minium (Pb$_3$O$_4$), Pb-site Lu (3-fold site), sublattice concentration 1/12; r2SCAN; substitutional energy: -3.8 eV